Compound & Space group & Case & Theory & Volume [Å³ per atom] \\
\hline
ZrTiCu & P4/mmm & - & optB86b-vdW & 17.1 \\
Ga2SnI6 & R3 & - & r²SCAN+D3(BJ) & 40.6 \\
Al3BP3Sb & P3m1 & - & HSE06 hybrid DFT & 20.1 \\
AgCuAl2Te4 & I-4 & (100)-plane biaxial strain: +3% & PET-OMAD-S (machine-learned potential) & 29.0 \\
Sr2PtH4 & I4/mmm & - & GGA-PBEsol & 14.0 \\
NbRh2Al & Fm-3m & - & GGA-PBEsol & 14.7 \\
Ag2Zn2AlGaS6 & P1 & - & GGA-PBEsol & 20.3 \\
Hf2N2Se & Immm & - & PET-OMat-S (machine-learned potential) & 17.7 \\